First-principles data

Compound; System; Theory; Remark; net Ru atom uptake per ALD cycle at 100 °C [atoms/nm²]
thermal ALD of Ru on Ru(0001) from Ru(tmm)(CO)3, then O3; doses: 10 Pa for 2 s then 100 Pa for 10 s, with 5 s purges, tmm: trimethylenemethane; a mean-field microkinetic model on r²SCAN+rVV10//rev-vdW-DF2 (worse than guessing on published processes); "this model missed its lab check; the model has no sink for the precursor's carbon, so any that stays limits growth; no growth of Ru, with solid RuO2 favoured; that may be false, as this functional puts deposition too far uphill"; 0.00